Calculated properties

An O atom (bonded to 1 In, 1 Ga and 1 Zn at 1.80 to 2.39 Å) in amorphous In-Ga-Zn-O (In:Ga:Zn = 1:4:1) (non-defective cell, melt-quench realization 8) was studied in r2SCAN with semicore states (remark: such values missed their lab check; a learned potential made the glass; the sign means little, as η is near 1), where its oxygen-17 quadrupolar coupling C_Q equals 5.21 MHz.

Within LAK on r2SCAN geometries, an O atom (bonded to 3 In; 3.72 Å from the defect) at an O vacancy holding one H (charge +1; as H on metal; the missing O was bonded to 3 In and 1 Ga; nearest metals In at 2.2 Å, In at 2.2 Å, In at 2.2 Å, Ga at 2.3 Å and Ga at 4.0 Å) in amorphous In-Ga oxide (In:Ga = 2:1) (remark: such values missed their lab check; a learned potential made the glass) is found to have an oxygen-17 quadrupolar coupling C_Q of -5.02 MHz.